Computed values

1. SrSi2 (space group R-3m), neutral Sr vacancy (V_Sr), 36-atom simulation cell: DFT (PBEsol) average outward displacement of the defect's nearest neighbors 0.008 Å, largest displacement of a host atom 0.145 Å
2. Ge3Si11 (space group Cm), neutral Si vacancy (V_Si) (site 10 of 11), 56-atom simulation cell: r2SCAN meta-GGA average outward displacement of the defect's nearest neighbors -0.225 Å, largest displacement of a host atom 0.416 Å
3. CdHgZnTe3 (space group P3m1), neutral Cd vacancy (V_Cd), 24-atom simulation cell: r2SCAN meta-GGA average outward displacement of the defect's nearest neighbors -0.252 Å, largest displacement of a host atom 0.320 Å
4. ordered Ta0.5Nb0.5STe (space group P-6m2), neutral Te vacancy (V_Te), 24-atom simulation cell: PBE+D3(BJ) average outward displacement of the defect's nearest neighbors -0.247 Å, largest displacement of a host atom 0.279 Å
5. CoNi2Si6 (space group C2/m), neutral Co vacancy (V_Co), 36-atom simulation cell: r2SCAN meta-GGA average outward displacement of the defect's nearest neighbors -0.076 Å, largest displacement of a host atom 0.081 Å
6. WN (space group P3m1), neutral N vacancy, under +1% of biaxial strain in the (0001) plane, 36-atom cell: DFT (PBEsol) average outward displacement of the defect's nearest neighbors -0.029 Å, largest displacement of a host atom 0.061 Å
7. hexagonal Laves phase CaMg2, neutral Mg-on-Ca antisite defect (Mg_Ca), 36-atom simulation cell: r2SCAN meta-GGA average outward displacement of the defect's nearest neighbors -0.034 Å, largest displacement of a host atom 0.077 Å
8. ordered CdS0.5Se0.5 (space group Pmn21), neutral Se-on-S antisite defect (Se_S), 32-atom simulation cell: DFT-LDA average outward displacement of the defect's nearest neighbors 0.086 Å, largest displacement of a host atom 0.090 Å